{"formula": "BaMg2PdAl", "sg": "P4/mmm", "xc": "DFT-r2SCAN", "per-atom electron population of the occupied Ba(5p) states": 6.0, "mean energy of the filled barium 5p states measured from the Fermi level [eV]": -14.07, "per-atom electron population of the occupied Pd(4d) states": 9.6, "mean energy of the filled palladium 4d states measured from the Fermi level [eV]": -3.88, "per-atom electron population of the occupied Al(3p) states": 2.9, "mean energy of the filled aluminum 3p states measured from the Fermi level [eV]": -2.02}
{"formula": "BaMgRhSi", "sg": "P4/nmm", "xc": "DFT-r2SCAN", "plasma energy [eV]": 3.75, "v_F,rms [×10⁵ m/s]": 6.64, "ρ_0λ product [×10⁻¹⁶ Ω m²]": 26.4, "lowest Drude plasma frequency [eV]": 1.27, "plasma frequency along the direction where it is highest [eV]": 4.51, "figure of merit ρλ along the optimal transport axis [×10⁻¹⁶ Ω m²]": 18.8}